Computed values

TbPdIn(10-10) slab (P-62m, No. 189), film 6.6 angstroms in thickness by DFT (PBEsol) → mean nearest-neighbour distance 2.801 Å, slab thickness between the outermost nuclei 5.035 Å, min. internuclear distance 2.720 Å